First-principles data

LiHgP [F-43m] by PBE+D3(BJ) (remark: doubtful) → longitudinal speed of sound in a polycrystal 3.813 km/s, transverse speed of sound in a polycrystal 2.146 km/s, elastic Debye temperature 268.1 K
open-framework Si (Si24) by LDA → longitudinal speed of sound in a polycrystal 8.168 km/s, transverse speed of sound in a polycrystal 4.652 km/s, elastic Debye temperature 557.1 K [experiment: Si (Fd-3m): transverse speed of sound = 5.41 km/s; Si (cubic, Fd-3m): Debye temperature = 645 K (single crystal); Si (diamond structure, Fd-3m): longitudinal speed of sound = 8433 m/s]
L12-ordered AgAu3 by PET-OMat-S (machine-learned potential) → longitudinal speed of sound in a polycrystal 2.998 km/s, transverse speed of sound in a polycrystal 1.040 km/s, elastic Debye temperature 134.6 K
Sr2TiReO6 [Fm-3m] by MACE-MPA-0 (machine-learned potential) → longitudinal speed of sound in a polycrystal 6.393 km/s, transverse speed of sound in a polycrystal 3.381 km/s, elastic Debye temperature 483.4 K